| Formula | Space group | Case | Functional | Remark | Result |
|---|---|---|---|---|---|
| amorphous Si3N4 with 4.3 NH2 and 4.3 NH per nm² | - | reaction Ru(tmm)(CO)3 → Ru(tmm)(CO)2* + CO (Ru(tmm)(CO)3 = tricarbonyl(trimethylenemethane)ruthenium) at a full inhibitor layer of methanesulfonic acid (bound by MeSO3H + NH2* → CH3SO3* + NH3; 3.4 per nm²), less one molecule per cell,, 1.16 nm² cell | r2SCAN+rVV10 | not checked against measurements; its edge-sharing tetrahedra may be unusually reactive; one patch of a glass that a learned potential made; the slab has a lower form | ΔE_rxn (separated reactants → adsorbed products) 0.60 eV; ΔE, separated reactants → separated products 0.78 eV |
| CaF2-type NiSi2 | - | geometry optimized at the r²SCAN level | LAK | - | Sharvin conductance per unit area through the (001) plane 0.492 ×10¹⁵ S/m²; Sharvin conductance per unit area through the (110) plane 0.521 ×10¹⁵ S/m²; Sharvin conductance per unit area through the (111) plane 0.550 ×10¹⁵ S/m² |
| dried amorphous SiO2, with strained, exposed Si and 1.4 free OH per nm² | - | Si atom (bonded to 2 N and 2 C) of intact adsorbed SiMe2(NMe2)2, coverage 0.69 per nm² | r2SCAN ΔSCF on r2SCAN+rVV10 geometries | not checked against measurements; one small patch, and a learned potential made the glass; the surface is metastable, as it has a lower form | ΔBE(Si 2p3/2) relative to Si bound to 2 N and 2 C in BDMADMS vapor 1.49 eV; initial-state part of the Si 2p3/2 shift (relative to Si bonded to 2 N and 2 C in gaseous SiMe2(NMe2)2) 2.21 eV; final-state (screening) part of the Si 2p3/2 shift (relative to Si bonded to 2 N and 2 C in gaseous SiMe2(NMe2)2) -0.72 eV |
| gas-phase dissociation GeMe3(SiMe3)⁺ → GeMe3 + SiMe3⁺ | - | - | ωB97M-V//ωB97X-D3(BJ) | not checked against measurements | dissociation energy D_0 1.58 eV |
| bare amorphous InGaZnO4 substrate | - | C atom (in C6H15O3Si; bonded to 3 H and C; one of 3 alike) of reacted Si(OEt)4 (split into C6H15O3Si (on O and Zn) and C2H5O (on Zn)), adsorbed at a surface density of 0.86 × 10¹⁴ per cm² | r2SCAN on r2SCAN+rVV10 geometries | one small patch, and a learned potential made the glass; other products may be lower | net Bader charge of the carbon atom in the ground state 0.02 e; Bader charge on C in the core-hole state, including the charge of the hole -1.11 e; adsorbate Bader electron gain in the core-hole state (overstates charge transfer) 0.11; spread of the C 1s initial-state shifts across like atoms (highest minus lowest) 0.27 eV |
| cleavage of the Si–Sn bond by aqueous HF2⁻ in the SiF3-SnH3 cluster model of SiGeSn | - | 3 added explicit waters, c(etchant) = 1 mol/L, along the associative path | ωB97M-V/C-PCM//B3LYP-D4 | this method missed its lab check; rough, as its top isn't a saddle | ΔG‡(25 °C, largest rise from reactants or any earlier minimum) 30.0 kJ mol⁻¹; log10 k (Eyring, per bond, k in s⁻¹, 25 °C, 1 M etchant) 7.5 |
| Ru | P63/mmc | off-center O on Ru's site | LAK + defect scattering theory | another form has nearly the same energy | average residual resistivity per at.% over crystal directions, dilute limit 7.87 μΩ cm per at.% |
| Si | Fd-3m, no. 227 | (100) equi-biaxial tensile straining with free Poisson relaxation perpendicular to the plane | r²SCAN | not checked against measurements | theoretical biaxial strength at the first true-stress peak 17.0 GPa; in-plane equibiaxial strain ΔL/L_0 at the stress peak 18 %; ideal-strength-to-biaxial-modulus ratio 0.092 |
| CoSi2(111) without adsorbates, its outer trilayer consisting of one Co plane between two Si planes | - | surface Si atom (bonded to 3 Co and 3 Si, and to O of the adsorbate; 0.1 Å below the adsorbate-free surface's top heavy atom) beside reacted CF3COOH (split into OH (on Co and Si) and C2F3O (on Co and Si)), adsorbed at a surface density of 0.91 × 10¹⁴ per cm² | RPBE ΔSCF on r2SCAN+rVV10 geometries | its lab check passed, but had no case like this; other products may be lower | Si 2p3/2 binding energy (referenced to the Fermi level, calibrated to one measured line) 99.81 eV; binding energy offset of the silicon 2p3/2 photoemission peak from the substrate's own peak 0.31 eV |
| hydroxylated (-111) surface of monoclinic HfO2 with 2.3 terminal OH/nm² and 2.3 bridging OH/nm² | - | band of the rock of CH2 bonded to C and S (mixed with the rock of CH3 bonded to C; one mode per cell) at the reacting site after the step OH* + EtSH → SEt* + H2O, supercell cross-section 1.3 nm² | r2SCAN+rVV10 | the product may have lower forms | assigned motion's contribution to the vibrational band 64 % |
| the gas-phase dissociative electron attachment e⁻ + GeH3(NCO) → GeH2(NCO) + H⁻ | - | - | PBE0-D3(BJ)//ωB97X-D3(BJ) | not checked against measurements | thermodynamic threshold (T = 0 K) 2.80 eV |
| amorphous gallium-zinc oxide (5:1 Ga:Zn) | - | O atom (bonded to 3 Ga; 2.60 Å from the defect) at an O vacancy holding one H (charge -1; as H on metal; the missing O was bonded to 3 Ga; nearest metals Ga at 1.5 Å, Ga at 1.7 Å, Ga at 2.1 Å, Ga at 3.2 Å and Ga at 3.4 Å) | r²SCAN | not checked against measurements; a learned potential made the glass; metals trap two of the electrons, and in HSE06 such forms are almost never as stable as charge +1; without the cell's charged background, about 0.2 eV higher per unit of positive charge; with the core hole its sign may differ | initial-state O 1s core-level shift (CLS) from the mean O binding energy in the defect-free film 0.06 eV; initial-state oxygen 1s core-electron binding energy minus that of the same atom without the defect 0.05 eV |